Calculated properties

crystal  space group  system  method  remark  maximum local spin moment [Bohr magnetons]
GeCr2VSeS5  P1, No. 1  -  HSE06  -  2.985
Sn2ZrF8  C2/m  Bi substituting for Sn, 1 in 6  BEEF-vdW  doubtful: differences from other cells or methods may come from unequal k-meshes, smearings or other settings  0.477
double perovskite Ca2CoTeO6 (010) surface  -  11.2 Å slab  r2SCAN  -  2.862
delafossite silver aluminate  R-3m, No. 166  substitutional chromium impurity at the silver site, 14.3% Cr-doped  r2SCAN  doubtful  3.458